First-principles data

Formula  Symmetry  Case  Theory  Work function [eV]
U2PN2  P-3m1  (10-11) surface, 8.7 Å film  DFT-PBEsol  2.23
CaCo2Si2  I4/mmm, No. 139  (100) surface, 11.5 Å slab  DFT (LDA)  4.32
Fe4Pd3Ni  C2/m  (010) surface, 6.8 Å film  hybrid DFT (HSE06)  4.08
Ti2Nb3N5  C2/m, No. 12  (001) surface, 19.4 Å slab  hybrid DFT (HSE06)  3.13
Nb2Ti3C5  C2/m  (100) surface, 17.8 Å film  hybrid DFT (HSE06)  3.93
HfNb2Si2  -  (100) film, about 10 Å thick (on the ordered crystal's own axes), with Zr for the outermost Nb  hybrid DFT (HSE06)  3.63
Ta4MoCr  P4/mmm  (110) surface, 11.2 Å film  DFT-PBEsol  4.72
TiV4Pt5  P4/mmm, No. 123  (110) surface, 3.8 Å slab  DFT (r2SCAN)  4.59